Computed values

- bare W(110), HfCl4 adsorbed on a full inhibitor layer of butanethiol (bound by BuSH → C4H9S* + ½ H2; 6.1 per nm²), less one molecule per cell,, 1.48 nm² cell: r²SCAN+rVV10 (remark: the reference layer relaxed to a lower form) closest Hf···H contact, Hf of the molecule to H of an inhibitor 3.09 Å, height of the precursor Hf atom above the topmost heavy atom of the undisturbed layer 1.8 Å, sum of the Bader net atomic charges over the adsorbed molecule -0.08 e